First-principles data

At the HSE level, Co2Ni3BaO10 [C2/m] shows a theoretical band gap of 2.78 eV. According to HSE, Cs6Tl2YTe4F23 [C2/m] has a theoretical band gap of 3.63 eV. At the HSE level, Cu4Bi4S9 [Pnma] shows a theoretical band gap of 1.55 eV. At the rev-vdW-DF2 level, SnBi4Te7 [P-3m1] shows a theoretical band gap of 0.31 eV. At the r²SCAN level, V7RbO16 [P1] shows a theoretical band gap of 0.00 eV. According to HSE, WMoO6 [P21/m] has a theoretical band gap of 2.64 eV. According to r²SCAN, WSnKCs4O3F9 [Pm] has a theoretical band gap of 4.43 eV. According to HSE, IrY2O6 [P21/c] has a theoretical band gap of 1.83 eV. At the HSE level, Y4GeS4 [C2/m] shows a theoretical band gap of 0.00 eV. At the HSE level, CoInTe2 [C2] shows a theoretical band gap of 0.62 eV. According to r²SCAN+U, Ni3Mg10O16 [C2/m] has a theoretical band gap of 1.83 eV. At the HSE level, Cu2SiO3 [C2/c] shows a theoretical band gap of 3.09 eV.